Crystal	System	Theory	Product ρλ of resistivity and mean free path (constant mean free path, along a) [×10⁻¹⁶ Ω m²]	Product ρλ of resistivity and mean free path (constant mean free path, along c) [×10⁻¹⁶ Ω m²]	Product ρλ of resistivity and mean free path (constant mean free path, from the conductivity's mean over directions) [×10⁻¹⁶ Ω m²]
MAX-phase Zr₂InN	cell and coordinates from the r²SCAN meta-GGA	LAK	17.7	16.4	17.3